Computed values

| Crystal | Symmetry | Theory | Calculated minimum vertical gap between the valence and conduction bands [eV] |
|---|---|---|---|
| tantalum trifluoride (TaF<sub>3</sub>) | C2/m | r²SCAN+rVV10 | 1.41 |